Y$_{3}$AlO$_{6}$ (R$\bar{3}$), under 9 GPa
functional: DFT (PBEsol)
enthalpy relative to the R3 structure: -58.88 meV/atom